According to r²SCAN, Ta$_{2}$Te$_{2}$O$_{11}$ (P2$_{1}$/c) has a volumetric mass density of 7.47 g/cc, an energy relative to the most stable decomposition products of 3 meV per atom and an E$_{coh}$ of 5.38 eV atom⁻¹.

At the r²SCAN level, ordered In$_{0.25}$Al$_{0.75}$N (Pmn2$_{1}$) shows a volumetric mass density of 4.54 g/cc, an energy relative to the most stable decomposition products of 23 meV per atom and an E$_{coh}$ of 5.27 eV atom⁻¹.

At the r²SCAN level, BaCaPd4Si4 (C2) shows a volumetric mass density of 5.69 g/cc, an energy relative to the most stable decomposition products of 77 meV per atom, an E$_{coh}$ of 4.63 eV atom⁻¹ and a density of states at the Fermi level of 0.28 per eV per atom.

According to r2SCAN+rVV10, InGa3S5 (C2) has a volumetric mass density of 3.92 g/cc and an E$_{coh}$ of 3.76 eV atom⁻¹.

According to r²SCAN, BaZn2B3As2N3 (P321) has a volumetric mass density of 4.42 g/cc, an energy relative to the most stable decomposition products of 105 meV per atom and an E$_{coh}$ of 5.00 eV atom⁻¹.

At the r²SCAN level, Co$_{3}$NiSi$_{8}$ (P4/mmm) shows a volumetric mass density of 5.10 g/cc, an energy relative to the most stable decomposition products of 194 meV per atom, an E$_{coh}$ of 4.91 eV atom⁻¹ and a density of states at the Fermi level of 0.30 per eV per atom.

According to r²SCAN, Os4PbSb12 (Im-3) has a volumetric mass density of 9.71 g/cc, an energy relative to the most stable decomposition products of 46 meV per atom, an E$_{coh}$ of 3.84 eV atom⁻¹ and a density of states at the Fermi level of 1.04 per eV per atom.

At the r²SCAN level, Mn$_{3}$GaB (Pm-3m) shows a volumetric mass density of 6.17 g/cc, an E$_{coh}$ of 3.88 eV atom⁻¹ and a density of states at the Fermi level of 0.392 per eV per atom.

According to r2SCAN+rVV10, CuInSiS$_{4}$ (I-4) has a volumetric mass density of 3.87 g/cc, an energy relative to the most stable decomposition products of 11 meV per atom and an E$_{coh}$ of 4.10 eV atom⁻¹.

According to r²SCAN, Sr$_{15}$Ti$_{16}$SnO$_{48}$ (I4mm) has a volumetric mass density of 5.12 g/cc, an energy relative to the most stable decomposition products of 9 meV per atom and an E$_{coh}$ of 6.41 eV atom⁻¹.

At the r²SCAN level, RbBa$_{4}$Nb$_{13}$O$_{22}$ (I4mm) shows a volumetric mass density of 6.65 g/cc, an energy relative to the most stable decomposition products of 20 meV per atom, an E$_{coh}$ of 6.57 eV atom⁻¹ and a density of states at the Fermi level of 0.20 per eV per atom.

At the r2SCAN+rVV10 level, CsAlTaSi$_{2}$N$_{5}$ (P3) shows a volumetric mass density of 4.10 g/cc, an energy relative to the most stable decomposition products of 111 meV per atom, an E$_{coh}$ of 5.85 eV atom⁻¹ and a density of states at the Fermi level of 0.27 per eV per atom.

At the r²SCAN level, BaLa5AlSiN2 (P4/mmm) shows a volumetric mass density of 5.64 g/cc, an energy relative to the most stable decomposition products of 110 meV per atom, an E$_{coh}$ of 4.76 eV atom⁻¹ and a density of states at the Fermi level of 0.43 per eV per atom.

At the r²SCAN level, Lu$_{15}$TaW$_{7}$TcO$_{48}$ (P1) shows a volumetric mass density of 9.61 g/cc, an energy relative to the most stable decomposition products of 14 meV per atom, an E$_{coh}$ of 6.99 eV atom⁻¹ and a density of states at the Fermi level of 0.00 per eV per atom.

According to r2SCAN+rVV10, Rb$_{4}$MgCl$_{6}$ (R-3c) has a volumetric mass density of 2.89 g/cc, an energy relative to the most stable decomposition products of 0 meV per atom and an E$_{coh}$ of 3.48 eV atom⁻¹.

At the r2SCAN+rVV10 level, Tl$_{3}$Ga$_{3}$SiSe$_{8}$ (P-42c) shows a volumetric mass density of 6.10 g/cc, an energy relative to the most stable decomposition products of 0 meV per atom and an E$_{coh}$ of 3.49 eV atom⁻¹.

According to r²SCAN, Sr$_{2}$Cu$_{2}$CdTiS$_{6}$ (P2$_{1}$/c) has a volumetric mass density of 4.54 g/cc, an energy relative to the most stable decomposition products of 47 meV per atom and an E$_{coh}$ of 4.27 eV atom⁻¹.

At the r²SCAN level, BaThPt$_{4}$ (F-43m) shows a volumetric mass density of 15.67 g/cc, an E$_{coh}$ of 6.03 eV atom⁻¹ and a density of states at the Fermi level of 0.277 per eV per atom.

According to GGA-PBEsol, B$_{5}$CN$_{4}$ (Pmma) has a volumetric mass density of 3.37 g/cc and a density of states at the Fermi level of 0.03 per eV per atom.

At the r²SCAN level, Fe$_{8}$Ga (I4/mmm) shows a volumetric mass density of 7.97 g/cc, an energy relative to the most stable decomposition products of 18 meV per atom, an E$_{coh}$ of 4.50 eV atom⁻¹ and a density of states at the Fermi level of 0.54 per eV per atom.

At the r²SCAN level, BaPt$_{2}$Au$_{3}$ (P6/mmm) shows a volumetric mass density of 14.73 g/cc, an energy relative to the most stable decomposition products of 62 meV per atom, an E$_{coh}$ of 4.41 eV atom⁻¹ and a density of states at the Fermi level of 0.39 per eV per atom.

At the r²SCAN level, ZrFe$_{4}$P$_{2}$ (P4$_{2}$/mnm) shows a volumetric mass density of 6.96 g/cc, an energy relative to the most stable decomposition products of -23 meV per atom, an E$_{coh}$ of 5.06 eV atom⁻¹ and a density of states at the Fermi level of 0.55 per eV per atom.

According to r²SCAN, O3-NaScO$_{2}$ (R-3m) has a volumetric mass density of 3.56 g/cc and an E$_{coh}$ of 5.81 eV atom⁻¹.

According to r2SCAN+rVV10, RbLiCa$_{2}$I$_{6}$ (P-1) has a volumetric mass density of 3.72 g/cc, an energy relative to the most stable decomposition products of 40 meV per atom and an E$_{coh}$ of 3.26 eV atom⁻¹.

When Na2Al2O(BO3)2 (P-31c) is measured, the density is 2.532 g/cm³ (trigonal, powder, calculated from X-ray cell, X-ray Rietveld refinement). According to r²SCAN, Na$_{2}$Al$_{2}$O(BO$_{3}$)$_{2}$ (P-31c) has a volumetric mass density of 2.53 g/cc, an energy relative to the most stable decomposition products of 11 meV per atom and an E$_{coh}$ of 5.97 eV atom⁻¹.

At the r2SCAN+rVV10 level, BiSc$_{4}$Te$_{3}$ (I4/mmm) shows a volumetric mass density of 6.27 g/cc, an energy relative to the most stable decomposition products of 56 meV per atom, an E$_{coh}$ of 4.55 eV atom⁻¹ and a density of states at the Fermi level of 0.62 per eV per atom.

According to r²SCAN, Hf11Nb5N16 (Cm) has a volumetric mass density of 11.61 g/cc, an energy relative to the most stable decomposition products of 45 meV per atom, an E$_{coh}$ of 7.32 eV atom⁻¹ and a density of states at the Fermi level of 0.26 per eV per atom.

In the lab, GeAs2Te4 (R-3m) shows a density of 6.26 g/cm³ (trigonal, X-ray density). According to r2SCAN+D4, GeAs$_{2}$Te$_{4}$ (R-3m) has a volumetric mass density of 6.29 g/cc and an energy relative to the most stable decomposition products of 32 meV per atom.

According to r²SCAN, HfTi$_{5}$N$_{5}$ (C2/m) has a volumetric mass density of 6.84 g/cc, an energy relative to the most stable decomposition products of 36 meV per atom, an E$_{coh}$ of 6.69 eV atom⁻¹ and a density of states at the Fermi level of 0.50 per eV per atom.

According to r²SCAN, Y2Hf5O13 (P1) has a volumetric mass density of 8.93 g/cc, an energy relative to the most stable decomposition products of 59 meV per atom and an E$_{coh}$ of 7.63 eV atom⁻¹.

At the r2SCAN+rVV10 level, Sr$_{2}$Au$_{3}$ (R-3m) shows a volumetric mass density of 8.77 g/cc, an energy relative to the most stable decomposition products of 85 meV per atom, an E$_{coh}$ of 3.75 eV atom⁻¹ and a density of states at the Fermi level of 0.41 per eV per atom.

At the r2SCAN+rVV10 level, LiAl$_{5}$Sb$_{5}$I (R3m) shows a volumetric mass density of 4.20 g/cc, an energy relative to the most stable decomposition products of 63 meV per atom and an E$_{coh}$ of 3.34 eV atom⁻¹.